Simulation summary

Formula & Functional & Remark & Gibbs free energy change on adsorption (harmonic) at 200 °C and 10 Pa [eV] & Gibbs free energy change on adsorption (harmonic) at 300 °C and 10 Pa [eV] & Gibbs free energy change on adsorption (harmonic) at 400 °C and 10 Pa [eV] \\
\hline
H$_{2}$O adsorbed on CoSi$_{2}$(110) exposing both Co and Si atoms & RPBE//rev-vdW-DF2 & the same calculation in rev-vdW-DF2 missed its lab check on binding energies & 0.86 & 1.07 & 1.27 \\